Al10WTa in P312, no. 149 | PBE | volume per atom 15.9 A^3/atom
ordered Zr0.5Ti0.5S2 in P-3m1, no. 164, +2% biaxial strain in the (0001) plane | PBE+D3(BJ) | volume per atom 20.5 A^3/atom
ordered In0.375Ga0.375Al0.25As in P3m1, no. 156, -1.2% biaxial strain in the (0001) plane | PET-OMat-S (machine-learned potential) | volume per atom 25.4 A^3/atom
ordered In0.5Ga0.5BN2 in P3m1, no. 156 | PET-OMAD-S (machine-learned potential) | lowest Γ-point phonon frequency excluding acoustic modes (imaginary reported as negative) 93.93 1/cm
Sb2Se2Te, sheet, -1.5% biaxial strain in its plane | r2SCAN | mean distance to the closest neighbouring atom 2.865 Å | thickness excluding van der Waals radii 7.241 Å | min. Se–1NN distance 2.796 Å | first-shell Se bond distance (max.) 2.796 Å
ordered Ba0.5Sr0.5HfO3 in Fm-3m, no. 225 | MACE-MPA-0 (machine-learned potential) | longitudinal acoustic velocity (polycrystalline average) 6.158 km s⁻¹ | transverse elastic wave velocity in the polycrystal 3.569 km s⁻¹ | elastic-constant Debye temperature T_D 483.2 K
KNaF2 in R-3m | PBEsol | lowest Γ-point phonon frequency excluding acoustic modes (imaginary reported as negative) 135.2 1/cm
SnTiS4 in P3m1, no. 156 | PBE+D3(BJ) | formation energy per atom -0.95 eV per atom